Computed values

Q: What does GW (G0W0 from r2SCAN) give for C10H6Br6N2O2 (P-1)?
A: The theoretical electronic band gap is 3.98 eV.

Task: estimate the r2SCAN result for AlCo<sub>2</sub>Cu<sub>5</sub> (R-3m) (+1.5% uniaxial strain along [0001], other dimensions held).
Answer: theoretical electronic band gap 0.00 eV

Q: What does r2SCAN give for Ba<sub>2</sub>O<sub>7</sub>Sb<sub>2</sub> (C2/m) (remark: doubtful)?
A: The formation enthalpy is -2.12 eV per atom.

Task: estimate the HSE06 result for delafossite AgInO<sub>2</sub> (-3% biaxial strain in the (11-20) plane, other dimensions held).
Answer: electron band mass 0.37 m_0

Task: estimate the LDA (VWN) result for SrHg2Sn2 (P21/m).
Answer: theoretical electronic band gap 0.00 eV

Q: What does r2SCAN give for CdPtAu6 (I4/mmm)?
A: The volume is 17.5 A^3/atom.

Q: What does HSE06 give for Ag<sub>2</sub>BiGaS<sub>4</sub> (I-42m)?
A: The theoretical E<sub>g</sub> (direct) is 1.902 eV.

Q: What does r2SCAN+D3(BJ) give for B<sub>5</sub>In<sub>3</sub>N<sub>5</sub>P<sub>3</sub> (P3m1)?
A: The density of states N(E) averaged over approximately E<sub>F</sub> ± 0.4 eV is 0.303 states/eV per atom.

Task: estimate the PBEsol result for Cl3KTi (P63/mmc).
Answer: density of states N(E) averaged over approximately E<sub>F</sub> ± 0.2 eV 0.395 states/eV per atom, spin polarisation in the vicinity of the Fermi level 82.51 % and maximum site-projected spin moment 0.757 Bohr magnetons

Q: What does PBEsol give for VF3Cl (Pm-3m)?
A: The volume is 12.0 A^3/atom.

Q: What does PBEsol give for AsBOV (P4/nmm)?
A: The density of states N(E) averaged over approximately E<sub>F</sub> ± 0.2 eV is 0.458 states/eV per atom, the spin polarisation in the vicinity of the Fermi level is 63.57 % and the maximum site-projected spin moment is 2.263 Bohr magnetons.

Task: estimate the r2SCAN+rVV10 result for C<sub>6</sub>H<sub>4</sub>Br<sub>2</sub>O<sub>2</sub>Te (Pc) (remark: doubtful: it includes the strain energy of another functional's geometry).
Answer: formation enthalpy -0.10 eV per atom

Q: What does PBEsol give for Cs2YScSe4 (P-3m1) (+3.6% biaxial strain in the (11-20) plane)?
A: The volume is 31.2 A^3/atom.

Q: What does PBEsol give for CoNi<sub>5</sub> (P4/mmm) (+0.5% biaxial strain in the (001) plane)?
A: The length of lattice vector a is 2.454 Å, the c is 10.39 Å, the ρ is 9.354 g/cm^3, the mean nearest-neighbour (NN) spacing is 2.444 Å, the shortest Co–X distance (X in the first shell) is 2.444 Å and the distance from cobalt to the furthest atom in its first coordination sphere is 2.454 Å.

Q: What does r2SCAN give for Hf5Zr3N8 (P2/m) (-2.25% biaxial strain in the (001) plane)?
A: The volume is 11.4 A^3/atom.

Q: What does PBEsol give for Ag<sub>2</sub>GeS<sub>3</sub>SeSr (P2)?
A: The energy per atom referenced to the P1 atomic arrangement is 1.873 meV/atom.